DFT results

crystal, space group, system, theory, result
melilite-type Ba2MgSi2O7, -, Ba 3d5/2 XPS peak, HSE06, binding energy relative to the valence band maximum 772.90 eV
monoclinic BaBiO3, C2/m, Ba 3d5/2 core level, HSE06, binding energy relative to the valence band maximum 775.00 eV
stannite Cu2HgGeS4, "I-42m, #121", "Ge 3d XPS peak, reference: germanium, in space group 227", r2SCAN, binding energy relative to the valence band maximum 30.43 eV; XPS chemical shift 1.07 eV; core-level shift in the initial-state approximation 1.02 eV; relaxation contribution to the binding energy shift 0.05 eV
Ca4AsNTe, Cmcm, "Ca 2p core level, reference: calcium, in space group 225", r2SCAN, binding energy relative to the valence band maximum 345.48 eV; XPS chemical shift -0.72 eV; core-level shift in the initial-state approximation -1.96 eV; relaxation contribution to the binding energy shift 1.23 eV